ωB97M-V//ωB97X-D3(BJ) run on Zr⁻ production from gas-phase ZrH by electron attachment with H atom loss (remark: not checked against measurements; a ground state's spin is unsure; an atom's spin-orbit lowering may be too small) finished: thermochemical reaction threshold ΔE(0 K) = 2.21 eV
ωB97M-V//ωB97X-D3(BJ) run on dissociative electron ionisation of an isolated LaHCl₂ molecule giving neutral LaHCl, Cl⁺ and 2 outgoing electrons (remark: not checked against measurements) finished: thermochemical reaction threshold ΔE(0 K) = 18.40 eV